First-principles data

## α-cristobalite SiO2(101) with 4.9 single silanols per nm², band of the O-H stretch of hydrogen-bonded OH bonded to Si (one mode per cell) at the reacting site after the step O-H* + Hf(OEt)4 → O-Hf(OEt)3* + EtOH, 1.6 nm² cell
r2SCAN+rVV10 results
remark: not checked against measurements; the product may have lower forms
infrared intensity (per cell, field normal to the surface): 250 km/mol